DFT results

Q: What does PBEsol give for Ca3In2O6 (I4/mmm)?
A: The lowest Γ-point phonon frequency excluding acoustic modes (imaginary reported as negative) is -158.5 cm-1, the average ε_∞ is 4.344 and the directionally averaged long-wavelength refractive index is 2.084.

Task: estimate the PBEsol result for rhombohedral Zn3Mg2SSe4 (R3m).
Answer: lowest Γ-point phonon frequency excluding acoustic modes (imaginary reported as negative) 34.81 cm-1

Task: estimate the HSE06 result for tetragonal AlInIr2Ti2Mg2 (P-4m2) ((001) plane strained biaxially by +0.5%).
Answer: photon energy at which the absorption coefficient reaches 10 μm⁻¹ 1.946 eV, 589 nm reflectivity 49.90 %, refractive index n (λ = 589 nm) 5.629, imaginary refractive index (589 nm) 1.002, refractive index n (λ = 193 nm) 1.952 and imaginary refractive index (193 nm) 2.760

Q: What does PBEsol give for tetragonal Pd5Pt2Fe3 (P4/mmm)?
A: The total magnetic moment per atom is 1.09 μB/atom.